Relaxed structures from a DFT study of In on Se's site in free-standing monolayer 1T-PtSe2

They can include metastable forms and reference structures, such as a clean host or a free molecule. Learned potentials proposed many of the starting structures, and made any amorphous part.

A slab (InPt64Se127, charge -1), relaxed in r2SCAN+rVV10:
192
Lattice="29.4756 0 0 -14.7378 25.5266 0 0 0 19" pbc="T T F"
Se 12.896 1.066 8.134
Se 16.58 1.066 8.134
Se 3.835 4.342 8.087
Se 7.402 4.261 8.148
Se 11.063 4.258 8.137
Se 14.738 4.257 8.131
Se 18.412 4.258 8.137
Se 22.074 4.261 8.148
Se 25.64 4.342 8.087
Se 12.901 7.448 8.128
Se 16.575 7.448 8.128
Se 5.549 7.47 8.149
Se 9.226 7.454 8.133
Se 20.249 7.454 8.133
Se 23.927 7.47 8.149
Se 7.377 10.643 8.137
Se 11.058 10.639 8.128
Se 14.738 10.636 8.125
Se 18.417 10.639 8.128
Se 22.099 10.643 8.137
Se -5.529 13.826 8.135
Se -1.842 13.824 8.134
Se 1.842 13.824 8.134
Se 5.529 13.826 8.135
Se 9.213 13.826 8.132
Se 12.896 13.821 8.128
Se 16.58 13.821 8.128
Se 20.263 13.826 8.132
Se -7.37 17.016 8.134
Se -3.686 17.017 8.125
Se 0 17.017 8.121
Se 3.686 17.017 8.125
Se 7.37 17.016 8.134
Se 11.051 17.007 8.136
Se 14.738 17 8.132
Se 18.425 17.007 8.136
Se -5.529 20.21 8.132
Se -1.843 20.209 8.121
Se 1.843 20.209 8.121
Se 5.529 20.21 8.133
Se 12.885 20.177 8.147
Se 16.591 20.177 8.147
Se 14.738 23.226 8.086
Se -3.686 23.401 8.132
Se 0 23.401 8.125
Se 3.686 23.401 8.132
Se 5.514 1.061 8.205
Se 9.211 1.067 8.153
Se 20.264 1.067 8.153
Se 23.962 1.061 8.205
Se -1.833 7.435 8.206
Se 1.833 7.435 8.206
Se -3.687 10.635 8.154
Se 0 10.631 8.161
Se 3.687 10.635 8.154
Se -9.214 20.207 8.152
Se 9.214 20.207 8.153
Se -11.058 23.412 8.204
Se -7.373 23.402 8.159
Se 7.373 23.402 8.159
Se 11.058 23.412 8.205
Se 1.803 1.086 8.37
Se 27.673 1.087 8.37
Se 0 4.209 8.37
Pt 0 19.145 9.446
Pt 7.379 -0.002 9.493
Pt 11.059 -0.002 9.464
Pt 14.738 -0.002 9.456
Pt 18.417 -0.002 9.465
Pt 22.097 -0.002 9.494
Pt 5.567 3.203 9.497
Pt 9.232 3.194 9.475
Pt 12.9 3.19 9.462
Pt 16.575 3.19 9.462
Pt 20.244 3.194 9.476
Pt 23.908 3.204 9.497
Pt 3.716 6.41 9.497
Pt 7.389 6.393 9.466
Pt 11.063 6.386 9.459
Pt 14.738 6.383 9.457
Pt 18.412 6.386 9.46
Pt 22.087 6.393 9.466
Pt 25.76 6.41 9.497
Pt -1.845 9.582 9.495
Pt 1.845 9.582 9.495
Pt 5.54 9.589 9.476
Pt 9.22 9.579 9.46
Pt 12.898 9.574 9.454
Pt 16.577 9.574 9.454
Pt 20.256 9.579 9.46
Pt 23.936 9.589 9.476
Pt -7.371 12.768 9.463
Pt -3.685 12.769 9.466
Pt 0 12.769 9.468
Pt 3.685 12.769 9.466
Pt 7.371 12.768 9.463
Pt 11.054 12.763 9.457
Pt 14.738 12.76 9.454
Pt 18.421 12.763 9.457
Pt 12.894 15.944 9.459
Pt 16.581 15.944 9.459
Pt -9.208 15.95 9.462
Pt -5.525 15.955 9.457
Pt -1.842 15.956 9.452
Pt 1.842 15.956 9.452
Pt 5.525 15.955 9.457
Pt 9.208 15.95 9.462
Pt -7.364 19.141 9.464
Pt -3.682 19.144 9.451
Pt 3.682 19.144 9.451
Pt 7.364 19.141 9.465
Pt 11.046 19.126 9.475
Pt 14.738 19.122 9.465
Pt 18.43 19.126 9.475
Pt -9.204 22.328 9.493
Pt -5.522 22.333 9.466
Pt -1.841 22.334 9.451
Pt 1.841 22.334 9.451
Pt 5.522 22.333 9.466
Pt 9.205 22.329 9.494
Pt 12.886 22.295 9.496
Pt 16.589 22.294 9.496
Pt 1.95 3.253 9.636
Pt 27.526 3.253 9.636
Pt 0 6.395 9.576
Pt 14.738 25.402 9.636
Pt -11.041 25.52 9.575
Pt 11.042 25.52 9.575
Se 7.406 2.124 10.822
Se 11.073 2.118 10.8
Se 14.738 2.121 10.788
Se 18.402 2.119 10.8
Se 22.07 2.124 10.822
Se 5.564 5.339 10.803
Se 9.23 5.324 10.793
Se 12.902 5.318 10.787
Se 16.574 5.318 10.787
Se 20.245 5.324 10.793
Se 23.912 5.339 10.804
Se -3.701 8.542 10.823
Se 3.701 8.542 10.823
Se 7.384 8.522 10.793
Se 11.061 8.513 10.785
Se 14.738 8.51 10.782
Se 18.414 8.513 10.785
Se 22.091 8.522 10.793
Se 0 8.556 10.842
Se -5.529 11.722 10.801
Se -1.845 11.722 10.801
Se 1.845 11.722 10.801
Se 5.529 11.721 10.801
Se 9.214 11.705 10.787
Se 12.897 11.699 10.782
Se 16.579 11.699 10.782
Se 20.262 11.705 10.787
Se -7.364 14.894 10.788
Se -3.681 14.9 10.784
Se 0 14.902 10.782
Se 3.681 14.9 10.784
Se 7.364 14.894 10.788
Se 11.05 14.886 10.787
Se 14.738 14.882 10.784
Se 18.425 14.886 10.787
Se -9.194 18.069 10.8
Se -5.517 18.08 10.783
Se -1.839 18.084 10.775
Se 1.839 18.084 10.775
Se 5.517 18.08 10.783
Se 9.194 18.068 10.8
Se 12.892 18.062 10.792
Se 16.584 18.062 10.792
Se -11.033 21.242 10.821
Se 11.033 21.242 10.821
Se 14.738 21.23 10.802
Se -7.351 21.259 10.799
Se -3.675 21.267 10.781
Se 0 21.269 10.774
Se 3.675 21.267 10.781
Se 7.351 21.259 10.799
Se -9.17 24.439 10.84
Se 9.171 24.439 10.841
Se -5.507 24.454 10.799
Se -1.836 24.455 10.783
Se 1.836 24.456 10.783
Se 5.507 24.454 10.799
In 0 2.127 10.914
Se 3.782 2.148 10.879
Se 25.693 2.148 10.879
Se -1.91 5.392 10.88
Se 1.91 5.392 10.88
Se -12.865 24.367 10.878
Se 12.865 24.367 10.879

A slab (InPt25Se49, charge -2, net moment 1 μB), relaxed in rev-vdW-DF2:
75
Lattice="18.5935 0 0 -9.2967 16.1024 0 0 0 19" pbc="T T F"
Se 3.964 4.436 7.913
Se 14.629 4.436 7.912
Se 9.296 13.673 7.912
Se 5.57 1.079 8.091
Se 9.297 1.086 8.084
Se 13.023 1.078 8.092
Se 7.46 4.299 8.073
Se 11.133 4.299 8.073
Se -1.86 7.506 8.091
Se 1.86 7.506 8.091
Se 5.593 7.532 8.073
Se 9.297 7.514 8.067
Se 13 7.532 8.072
Se -3.729 10.729 8.084
Se 0 10.732 8.065
Se 3.73 10.729 8.085
Se 7.43 10.713 8.073
Se 11.163 10.713 8.073
Se -5.586 13.96 8.091
Se -1.861 13.957 8.065
Se 1.862 13.957 8.066
Se 5.586 13.96 8.092
Se 1.812 1.101 8.197
Se 16.781 1.101 8.199
Se -0.001 4.24 8.197
Pt 3.715 0.002 9.434
Pt 7.436 0 9.401
Pt 11.157 0 9.401
Pt 14.878 0.002 9.435
Pt 5.601 3.231 9.396
Pt 9.297 3.221 9.417
Pt 12.992 3.231 9.396
Pt 0 6.437 9.434
Pt 7.443 6.444 9.395
Pt 11.151 6.444 9.395
Pt 3.739 6.456 9.396
Pt 14.855 6.456 9.395
Pt -5.579 9.661 9.416
Pt -1.858 9.661 9.4
Pt 1.858 9.661 9.401
Pt 5.579 9.661 9.417
Pt 9.297 9.655 9.395
Pt -3.719 12.883 9.4
Pt 0 12.882 9.391
Pt 3.719 12.883 9.402
Pt 7.434 12.857 9.396
Pt 11.159 12.857 9.395
Pt 1.895 3.242 9.482
Pt 16.698 3.242 9.484
Pt 9.297 16.06 9.484
Se 3.753 2.17 10.731
Se 14.84 2.17 10.731
Se -1.897 5.386 10.731
Se 1.896 5.386 10.731
Se 5.588 5.373 10.717
Se 9.297 5.368 10.729
Se 13.005 5.374 10.716
Se 0 8.607 10.735
Se 7.438 8.588 10.73
Se 11.156 8.588 10.729
Se -1.855 11.812 10.72
Se 1.854 11.811 10.72
Se 9.297 11.797 10.716
Se -7.44 14.987 10.731
Se -3.702 15.02 10.735
Se 0 15.023 10.72
Se 3.702 15.019 10.736
Se 7.44 14.987 10.732
Se 7.428 2.126 10.756
Se 11.165 2.126 10.756
Se -3.697 8.591 10.755
Se 3.696 8.59 10.756
Se -5.565 11.827 10.755
Se 5.565 11.827 10.756
In 0 2.147 11.088

A slab (InPt64Se127, charge -2, net moment 1 μB), relaxed in r2SCAN+rVV10:
192
Lattice="29.4756 0 0 -14.7378 25.5266 0 0 0 19" pbc="T T F"
Se 3.907 4.383 7.956
Se 25.568 4.383 7.957
Se 0 17.015 8.044
Se -1.844 20.21 8.044
Se 1.844 20.21 8.044
Se 14.738 23.143 7.955
Se 5.518 1.069 8.114
Se 9.216 1.076 8.091
Se 12.897 1.075 8.084
Se 16.579 1.075 8.084
Se 20.26 1.076 8.092
Se 23.957 1.069 8.114
Se 7.406 4.266 8.092
Se 11.067 4.265 8.102
Se 14.738 4.265 8.103
Se 18.409 4.265 8.102
Se 22.07 4.266 8.093
Se -1.843 7.435 8.115
Se 1.842 7.435 8.115
Se 5.555 7.471 8.092
Se 9.232 7.457 8.103
Se 12.903 7.453 8.114
Se 16.573 7.453 8.114
Se 20.244 7.457 8.104
Se 23.92 7.471 8.093
Se -3.697 10.634 8.092
Se 0 10.63 8.081
Se 3.697 10.634 8.092
Se 7.385 10.643 8.102
Se 11.063 10.639 8.114
Se 14.738 10.636 8.119
Se 18.412 10.639 8.114
Se 22.091 10.643 8.102
Se -5.537 13.822 8.084
Se -1.846 13.821 8.062
Se 1.846 13.821 8.062
Se 5.537 13.822 8.084
Se 9.22 13.822 8.102
Se 12.898 13.817 8.113
Se 16.577 13.817 8.113
Se 20.256 13.822 8.102
Se -7.378 17.011 8.083
Se -3.691 17.014 8.057
Se 3.691 17.014 8.057
Se 7.378 17.011 8.083
Se 11.055 17.001 8.1
Se 14.738 16.994 8.102
Se 18.42 17.001 8.101
Se -9.219 20.199 8.09
Se -5.533 20.208 8.061
Se 5.533 20.208 8.061
Se 9.219 20.199 8.09
Se 12.887 20.171 8.09
Se 16.588 20.171 8.09
Se -11.062 23.404 8.113
Se -7.374 23.403 8.079
Se -3.687 23.406 8.061
Se 0 23.407 8.057
Se 3.687 23.406 8.062
Se 7.374 23.403 8.08
Se 11.062 23.404 8.113
Se 1.792 1.093 8.247
Se 27.683 1.092 8.247
Se 0 4.197 8.248
Pt 7.372 0 9.414
Pt 11.056 -0.002 9.403
Pt 14.738 -0.002 9.4
Pt 18.419 -0.002 9.404
Pt 22.104 0 9.415
Pt 5.557 3.203 9.416
Pt 9.228 3.193 9.427
Pt 12.898 3.189 9.426
Pt 16.577 3.189 9.426
Pt 20.248 3.193 9.428
Pt 23.918 3.203 9.416
Pt 3.711 6.402 9.416
Pt 7.383 6.39 9.418
Pt 11.061 6.385 9.435
Pt 14.738 6.382 9.441
Pt 18.415 6.385 9.436
Pt 22.092 6.39 9.419
Pt 25.765 6.402 9.417
Pt -1.844 9.575 9.416
Pt 1.844 9.575 9.415
Pt 5.537 9.585 9.427
Pt 9.217 9.577 9.435
Pt 12.898 9.574 9.445
Pt 16.578 9.574 9.445
Pt 20.258 9.577 9.436
Pt 23.938 9.585 9.428
Pt -7.369 12.767 9.426
Pt -3.684 12.767 9.404
Pt 0 12.765 9.392
Pt 3.684 12.767 9.404
Pt 7.369 12.767 9.425
Pt 11.054 12.763 9.44
Pt 14.738 12.761 9.445
Pt 18.422 12.763 9.44
Pt 12.895 15.946 9.434
Pt 16.581 15.946 9.434
Pt -9.208 15.952 9.425
Pt -5.525 15.955 9.4
Pt -1.842 15.955 9.378
Pt 1.842 15.955 9.378
Pt 5.525 15.955 9.4
Pt 9.208 15.952 9.425
Pt -7.366 19.144 9.403
Pt -3.683 19.145 9.378
Pt 0 19.145 9.368
Pt 3.683 19.145 9.378
Pt 7.366 19.143 9.403
Pt 11.047 19.129 9.426
Pt 14.738 19.128 9.417
Pt 18.428 19.129 9.426
Pt -9.21 22.333 9.414
Pt -5.526 22.335 9.391
Pt -1.842 22.335 9.378
Pt 1.842 22.335 9.378
Pt 5.526 22.335 9.391
Pt 9.21 22.333 9.414
Pt 12.891 22.303 9.415
Pt 16.584 22.303 9.415
Pt 3.685 0 9.462
Pt 25.791 0 9.463
Pt 1.899 3.224 9.516
Pt 27.577 3.224 9.516
Pt 0 6.382 9.464
Pt 14.738 25.461 9.516
Se 14.738 2.112 10.745
Se 5.546 5.329 10.733
Se 23.929 5.329 10.734
Se -1.839 11.715 10.727
Se 1.839 11.715 10.727
Se -7.356 14.898 10.745
Se -3.675 14.901 10.719
Se 0 14.9 10.706
Se 3.674 14.901 10.719
Se 7.356 14.898 10.745
Se -5.513 18.085 10.719
Se -1.837 18.085 10.699
Se 1.837 18.084 10.699
Se 5.513 18.085 10.718
Se 14.738 21.249 10.732
Se -7.354 21.267 10.726
Se -3.676 21.268 10.706
Se 0 21.266 10.699
Se 3.676 21.267 10.706
Se 7.354 21.267 10.726
Se -9.184 24.447 10.749
Se -1.838 24.449 10.719
Se 1.838 24.449 10.719
Se 9.184 24.447 10.749
Se -5.515 24.453 10.726
Se 5.515 24.452 10.727
Se 3.743 2.149 10.761
Se 7.389 2.116 10.755
Se 11.072 2.107 10.756
Se 18.403 2.107 10.756
Se 22.087 2.116 10.756
Se 25.733 2.149 10.762
Se 9.219 5.317 10.752
Se 12.898 5.31 10.762
Se 16.578 5.31 10.763
Se 20.256 5.317 10.753
Se -1.89 5.357 10.762
Se 1.891 5.357 10.762
Se -3.685 8.531 10.756
Se 0 8.54 10.75
Se 3.685 8.531 10.755
Se 7.372 8.517 10.752
Se 11.054 8.51 10.767
Se 14.738 8.507 10.773
Se 18.421 8.51 10.768
Se 22.104 8.517 10.753
Se -5.518 11.726 10.756
Se 5.518 11.726 10.756
Se 9.205 11.706 10.762
Se 12.894 11.701 10.772
Se 16.582 11.701 10.773
Se 20.27 11.706 10.762
Se 11.045 14.893 10.761
Se 14.738 14.89 10.766
Se 18.43 14.893 10.762
Se -9.184 18.076 10.755
Se 9.184 18.076 10.755
Se 12.89 18.075 10.751
Se 16.585 18.075 10.751
Se -11.034 21.26 10.754
Se 11.034 21.26 10.754
Se -12.886 24.401 10.761
Se 12.886 24.401 10.761
In 0.001 2.127 11.045
